Computed values

formula & symmetry & method & result \\
\hline
CrGeO4 & Cm & r²SCAN+U & largest atomic moment 1.91 μB; magnetisation 0.41 T; size of the spin polarisation at Fermi level 100 %; lead of parallel spins over the best other order 19 meV per magnetic atom \\
Y3Cu4Sn4 & Immm & r2SCAN & volume 21 Å³ per atom \\
Na3Mn4O8 & C2/m & PBE & largest atomic moment 3.09 μB; magnetisation 0.07 T; lead of parallel spins over the best other order -129.8 meV per magnetic atom \\
KScPdSn & F-43m & r2SCAN & calculated band gap 0.6 eV \\
AgFeF4 & Cmcm & r²SCAN with spin-orbit coupling in second variation & orbital moment of the most magnetic atom in r2SCAN 0.012 μB \\
BeF2 & I-43m & r2SCAN & magnetic moment 0.0 μB per atom \\
BaVCl3 & P21/m & r²SCAN+U+rVV10 & density 3.88 g/cm³; energy above competing phases 321 meV/atom \\
PdSeS & Cc & r²SCAN+rVV10 & density 5.69 g/cm³; energy above competing phases 33 meV/atom; cohesive energy 3.71 eV/atom \\
V3O6(AsO4) & Pc & r²SCAN+U & density 3.57 g/cm³; energy above competing phases 10 meV/atom \\
CsBaNbO4 & P-3m1 & PBE & volume 21 Å³ per atom \\
BaAgP & P63/mmc & r²SCAN+rVV10 & formation energy -0.9 eV per atom \\
ZnMnPN3 & Cc & r²SCAN+rVV10 & volume 11 Å³ per atom \\